crystal; case; method; remark; result
Yb-doped polar orthorhombic Hf0.5Zr0.5O2 (Pca2₁) with Yb on 6.25% of cation sites and charge-compensating vacancies on 1.56% of O sites; stress-free, one quasi-random Hf15Zr15Yb2O63 cell; r2SCAN+rVV10; -; "effective coordination number of Yb 6.3; mean bond length around Yb 2.228 Å; effective coordination number of Hf 6.7; mean bond length around Hf 2.131 Å; effective coordination number of Zr 6.6; mean bond length around Zr 2.142 Å"
Yb-doped tetragonal (P42/nmc) ZrO2 with Yb on 12.5% of cation sites and compensating vacancies on 3.12% of O sites; stress-free, one quasi-random Zr28Yb4O62 cell; r2SCAN+rVV10; -; "effective coordination number of Yb 7.7; mean bond length around Yb 2.301 Å; effective coordination number of Zr 6.8; mean bond length around Zr 2.157 Å; effective coordination number of O 3.5; mean bond length around O 2.173 Å"
vacancy-compensated Yb-doped Hf0.5Zr0.5O2 (monoclinic, P21/c) with 18.8% Yb on cation sites and 4.69% vacancies on O sites; stress-free, one quasi-random Hf13Zr13Yb6O61 cell; r2SCAN+rVV10; the monoclinic phase is strongly distorted; "effective coordination number of Yb 6.5; mean bond length around Yb 2.246 Å; effective coordination number of Hf 6.3; mean bond length around Hf 2.113 Å; effective coordination number of Zr 6.4; mean bond length around Zr 2.132 Å"
vacancy-compensated Yb-doped ZrO2 (monoclinic, P21/c) with 6.25% Yb on cation sites and 1.56% vacancies on O sites; stress-free, one quasi-random Zr30Yb2O63 cell; r2SCAN+rVV10; -; "effective coordination number of Yb 6.3; mean bond length around Yb 2.216 Å; effective coordination number of Zr 6.6; mean bond length around Zr 2.140 Å; effective coordination number of O 3.4; mean bond length around O 2.145 Å"